Simulation summary

compound  case  functional  remark  ⟨d⟩ of the stretching bonds [Å]
α-cristobalite SiO2(101) with 4.9 single silanols per nm²  band of the symmetric O-C stretch of CH bonded to two O (one mode per cell) at the reacting site after the step O-Ru(C5H5)* + HCOOH → O-Ru(O2CH)* + CpH (earlier: RuCp2 binds at O-H and loses Cp as CpH), 1.6 nm² cell  rev-vdW-DF2  the product may have lower forms  1.279
(2×1)-reconstructed Si(100) surface with each dimer atom capped by a single H  band of the C-C stretch of CH bonded to two C and Ru (mixed with the bend of CH bonded to two C and Ru; the 2nd highest in wavenumber of 3 such; one mode per cell) at the reacting site after the step Si-H* + Ru(EtCp)(dmpd) → Si-Ru(EtCp)* + Hdmpd (dmpd = 2,4-dimethylpentadienyl), 1.2 nm² cell  rev-vdW-DF2  the product may have lower forms  1.427